Simulation summary

formula  method  E_seg (bulk → site) [eV]  change in electron barrier height (ΔΦ_B,n) [eV]
P for Si in the film (site 23, with 7 Ti and 2 Si as neighbours) at a contact of amorphous Ti0.50Si0.50 on Si, wide sample 7  r2SCAN (our DFT code, on VASP's structure, force limit: 0.01)  -0.65  0.001
arsenic dopant replacing germanium at site 3 of atomic plane 4 (coordinated by 1 Ge and 3 Si) at the interface between Si0.5Ge0.5 and amorphous Ti0.50(Si,Ge)0.50, sample 2  HSE06 (our DFT code, unrelaxed)  -0.31  -0.434